First-principles data

* the gas-phase dissociative electron attachment e⁻ + APTES → CH3CH2OSi(OCH2CH3)CH2CH2CH2NH2⁻ + OEt, parent molecule: (3-aminopropyl)triethoxysilane: PBE0-D3(BJ)//ωB97X-D3(BJ) (remark: not checked against measurements; a structure keeps a stray imaginary mode) thermodynamic threshold energy at 0 K 3.69 eV
* V_O near the a-Al₂O₃/a-InGa₃Zn₂O₈ interface, interface 1, depth 0.7 Å into a-Al₂O₃, first shell of 3 Al, Fermi energy at the a-InGa₃Zn₂O₈ VBM, molecular O₂ as reference: HISS (remark: one site in one model; a lower structure may be missing; not checked against measurements) formation energy of the +2 charge state -2.47 eV
* unsupported 8-cation-layer HfO₂ (110) slab cleaved from the monoclinic P21/c phase, surface oxygen replaced by fluorine (2 F per O), 3 O exchanged per side per 38 Å²: r2SCAN+rVV10 (remark: the same calculation in HSE06 missed its lab check; the k-mesh can miss a band edge) ionization energy from the bulk VBM averaged over both surfaces 9.93 eV
* atomic O adsorbed on Ru(0001) precovered with 7.9 O per nm², 1.02 nm² cell: optB88-vdW//rev-vdW-DF2 (remark: the same calculation in rev-vdW-DF2 missed its lab check on clean surfaces) formation energy w.r.t. H₂O(g) + H₂(g) 0.26 eV, coverage-induced change in adsorption energy from the clean surface (positive if weaker) 0.95 eV
* hydroxylated monoclinic ZrO₂(1̄11) surface (4.5 bridging OH/nm²), surface O atom (bonded to 2 Zr, and to Si of the adsorbate; 0.3 Å below the adsorbate-free surface's top heavy atom) beside the adsorbed product of the step O-H* + SiMe3(NMe2) → O-SiMe3* + HNMe2, θ = 0.75 nm⁻²: PBEsol ΔSCF on r2SCAN+rVV10 geometries (remark: its lab check passed, but had no case like this; the product may have lower forms) O 1s binding energy (referenced to the vacuum level of the adsorbate-free surface, calibrated to one measured line) 535.47 eV, ΔEB(O 1s) relative to the substrate line 0.64 eV
* near-interfacial O_i defect in a SiO₂/Si₃N₄ stack, within amorphous Si₃N₄, 0.5 Å off interface 1, attached to 2 Si in charge state q = +1, to 2 Si in charge state q = -2: HSE06 (remark: one site in one model; the glass itself may hold the carrier; this method missed its lab check) thermodynamic transition level ε(+1/0) relative to the valence band maximum of amorphous Si₃N₄ 0.29 eV, (+1/0) charge transition level below the CBM of amorphous Si₃N₄ 4.15 eV, thermodynamic transition level ε(+1/0) relative to the valence band maximum of amorphous SiO₂ 2.71 eV, (+1/0) charge transition level below the CBM of amorphous SiO₂ 4.76 eV
* a-InGaZnO₄ at a low density of 5.53 g/cm³, O atom (bonded to 1 In and 2 Ga; 3.02 Å from the defect) at an O vacancy (charge +2; the missing O was bonded to 2 In, 1 Ga and 1 Zn; nearest metals Zn at 2.2 Å, In at 2.5 Å, In at 2.6 Å, Ga at 3.0 Å and Ga at 3.3 Å): LAK on r2SCAN geometries (remark: such values missed their lab check; a learned potential made the glass; includes a lasting rearrangement of the glass) ¹⁷O QCC (C_Q) 5.40 MHz
* ferroelectric o-phase (Pca21) Hf₀.₅Zr₀.₅O₂ (001) layer between two grounded Mo (110) contacts, 8 cation planes thick, ordered alloy, bcc Mo strained to fit the film, abrupt single-domain model, polarization counted from cubic fluorite, with 1/6 O removed for each outermost cation at its top interface: TASK on r2SCAN+rVV10 geometries (remark: not checked against measurements) polarisation-induced change in mean electron barrier Δφn (both interfaces, up state minus down state) 0.03 eV